Within TASK, MnHgSe$_2$ (R3m, rhombohedral) (remark: not the ground state) is found to have a net magnetization of 1.2 μB/atom.